Simulation summary

Formula & Space group & System & Functional & Remark & Result \\
\hline
rutile TiO2 & P42/mnm & F on O's site, charge 0, spin 1/2, about Cs symmetry, nucleus: Ti with 6 O at 1.92 to 2.00 Å, 3.5 Å from the atom with the most spin & DD-PBE0 on HSE06 geometries & hardly checked against measurements for such a metal; much of the isotropic part may be the PAW potential's error; the orbital term is left out, and may be large & isotropic ⁴⁷Ti hyperfine coupling a -3.45 MHz \\
a single Mn adatom on Ru(0001) & - & - & transition-state theory on PBEsol with r2SCAN+rVV10's prefactor & the same calculation in r2SCAN+rVV10 missed its lab check on barriers & rate per path of hopping in the easiest direction (25 °C) 7.3e+08 s⁻¹; rate per path of hopping in the easiest direction (100 °C) 3.7e+09 s⁻¹; rate per path of hopping in the easiest direction (250 °C) 2.3e+10 s⁻¹; rate per path of hopping in the easiest direction (400 °C) 6.3e+10 s⁻¹ \\
Ni_6/1T-HfS$_{2}$ (monolayer) & - & not reacted with the substrate & r2SCAN+rVV10 & this method missed its lab check; a larger cell may hold a lower, longer shape; rests on an intact structure that is metastable against reacting with the surface; the flat form isn't level & energy of the heaped or upright form less the flat-lying form 0.85 eV \\
a free-standing (-111) film of 5 cation layers cut from monoclinic (P21/c) Hf0.5Zr0.5O2 & - & Hf and Zr in alternate planes, with 4 × (O replaced by NH) on each face per 44 Å² cell & r2SCAN+rVV10 & not checked against measurements & surface energy (mean of both faces, relative to the crystal and free NH3 and H2O at 0 K) 3.07 J/m²; energy relative to the bulk monoclinic (P21/c) phase and free NH3 and H2O at 0 K 843.6 meV per cation; energy change from the bare film (per O replaced by NH, taking up NH3 and giving off H2O, negative if favorable) 1.129 eV \\
LiNbO3 & R3c & LiNbO3-type structure, in compression along [2-1-10], other stresses relaxed & r²SCAN & - & volume change (at 12% compressive strain) -4.9 %; volume change (at 14% compressive strain) -5.0 %; volume change (at 16% compressive strain) -4.7 % \\
low-density non-crystalline InGaZnO$_{4}$ (mass density 4.75 g/cm³) & - & Zn atom (bonded to 4 O and 1 H; to 5 O without the defect; 1.74 Å from the defect) at an O vacancy holding one H (charge -1; as H on metal; the missing O was bonded to 1 In, 1 Ga and 2 Zn; nearest metals Zn at 1.7 Å, Ga at 2.0 Å, Zn at 2.3 Å, In at 2.5 Å and Zn at 3.2 Å) & r²SCAN & such values missed their lab check; a learned potential made the glass; it may ionize in a larger cell; metals trap two of the electrons, and in HSE06 such forms are almost never as stable as charge +1 & quadrupole coupling C_Q of ⁶⁷Zn 13.3 MHz; field-gradient asymmetry η 0.70 \\
amorphous indium gallium oxide with an atomic In:Ga ratio of 2:1 & - & O atom (bonded to 4 In; 3.05 Å from the defect) at interstitial H (charge -1; as a hydroxyl; nearest metals Ga at 2.4 Å, In at 2.7 Å, In at 2.8 Å, In at 2.8 Å and In at 3.2 Å) & HSE06 on r2SCAN geometries & such values missed their lab check; a learned potential made the glass; it may ionize in a larger cell; metals trap two of the electrons, and in HSE06 such forms are almost never as stable as charge +1 & quadrupole coupling C_Q of ¹⁷O 3.04 MHz \\
Ta on W's site beside an adatom of H in free-standing monolayer 2H-WS2 & - & - & r2SCAN+rVV10 & - & most stable charge with Fermi level in mid gap 0.00 e \\
Os & P63/mmc & dissolved Si & optB86b-vdW on r2SCAN geometries & the same calculation in r2SCAN missed its lab check on differences between solutes & equilibrium activation energy of diffusion by vacancies, from its most stable site 5.29 eV \\
formation of adsorbed EtCp and SiH$_{3}$ from adsorbed cyclo[C(CH$_{2}$CH$_{3}$)(SiH$_{3}$)CHCHCHCH] on nickel-terminated delta-Ni$_{2}$Si(100) (axis convention b < a < c) & - & - & harmonic transition-state theory on rev-vdW-DF2 & this method missed its lab check on barriers; it probably has a faster way to split & log10 of the forward rate constant in s⁻¹ (200 °C) 1.6; log10 of the forward rate constant in s⁻¹ (300 °C) 3.9; log10 of the forward rate constant in s⁻¹ (400 °C) 5.4; log10 of the backward rate constant in s⁻¹ (300 °C, per site at unit coverages) -2.7; log10 of the reaction probability per collision from the gas (300 °C) 0.0 \\
gaseous RuHCl & - & name: chlorohydridoruthenium & binary-encounter-Bethe (BEB) theory on Hartree-Fock orbitals with an ωB97M-V threshold & not checked against measurements; Hartree-Fock's electronic state may differ from DFT's; a ground state's spin is unsure & total electron-impact ionization cross section at 70 eV 8.30 Å²; total electron-impact ionization cross section at 100 eV 8.04 Å²; total electron-impact ionization cross section at 200 eV 6.42 Å²; total electron-impact ionization cross section at 500 eV 3.80 Å²; total electron-impact ionization cross section at 1000 eV 2.32 Å² \\
Si(OSiH$_{3}$)$_{2}$(NH$_{2}$)-NHSiH$_{3}$ + F⁻ reaction in water (Si–N cleavage, silicon oxynitride cluster model) & - & associative pathway, 3 additional explicit waters, etchant concentration 1 mol/L & r2SCAN-D4/SMD//B3LYP-D4 & this method missed its lab check; in ωB97M-V/SMD it lies below a neighboring minimum, so is no barrier from that side & Gibbs energy of the fourth transition state relative to the separated reactants (H transfer, 25 °C) 30.8 kJ/mol; Gibbs energy of the fifth transition state relative to the separated reactants (H transfer, 25 °C) 39.2 kJ/mol \\
Cu(111) surface with an adatom & - & reaction CuCl2* + N2H4(g) → CuCl2(N2H4)* at the added Cu atom (originally bonded to 3 Cu), simulation cell with a 1.37 nm² cross-section parallel to the surface & RPBE//r2SCAN+rVV10 & not checked against measurements & reaction energy of the ligand's uptake -0.22 eV \\
amorphous Si$_{2}$N$_{2}$O surface terminated with 1.7 NH$_{2}$, 3.4 OH and 3.4 NH groups per nm² & - & Mo(CO)6 adsorbed, cell footprint 1.18 nm² & transition-state theory on r2SCAN+rVV10 & not checked against measurements; one patch of a glass that a learned potential made; the slab has a lower form & Arrhenius activation energy of molecular desorption (250 °C) 0.52 eV; log10 of the prefactor of molecular desorption in s⁻¹ (250 °C) 16.9; log10 of the rate constant of molecular desorption in s⁻¹ (150 °C) 10.7; log10 of the rate constant of molecular desorption in s⁻¹ (250 °C) 11.9; log10 of the rate constant of molecular desorption in s⁻¹ (350 °C) 12.7 \\
an isolated pair of neutral S and W atoms & - & lowest electronic state found, head-on collision, by centre-of-mass energy & scalar-relativistic Hartree-Fock & not checked against measurements; lacks spin-orbit coupling, which matters here & distance of closest approach (at 1 eV) 1.797 Å; distance of closest approach (at 3 eV) 1.712 Å; distance of closest approach (at 10 eV) 1.549 Å; distance of closest approach (at 30 eV) 1.335 Å; distance of closest approach (at 100 eV) 1.062 Å; distance of closest approach (at 300 eV) 0.820 Å \\
otherwise H-covered Si(001)-(2×1) with SB steps (rebonded) & - & reaction CH3* + H* → CH4(g) (recombinative desorption) at the two atoms of the upper terrace's last dimer (Ge-CH3 and Ge-H), cell cross-section 4.73 nm² parallel to the surface & RPBE//r2SCAN+rVV10 & r2SCAN+rVV10 missed its lab check on barriers & activation barrier 2.18 eV; reverse barrier (from the adsorbed products) 1.56 eV \\